Calculated properties

## Y8Ge5P in I-4
DFT (r2SCAN) results
mean Bader effective charge QB of Y: 1.60 e
mean Bader effective charge QB of Ge: -2.16 e
mean Bader effective charge QB of P: -2.03 e